ordered Ba0.8Sr0.2Br2 [I4/m] by r2SCAN+rVV10 => V/N 36.6 Å³/atom
calcium copper antimonide (Ca4Cu3Sb8) [P-4m2], Mössbauer signal from 121Sb nuclei by r2SCAN+rVV10 => average Mössbauer isomer shift (IS) referenced to InSb -0.62 mm/s
C4H7N3O6 [P21/c] by r2SCAN+rVV10 => theoretical minimum direct energy gap 3.33 eV
Ce2MnO2Te2 [C2/m] by r²SCAN => average Bader volume per Ce atom 19.9 Å3, average Bader volume per Mn atom 12.3 Å3, average Bader volume per O atom 13.3 Å3, average Bader volume per Te atom 38.7 Å3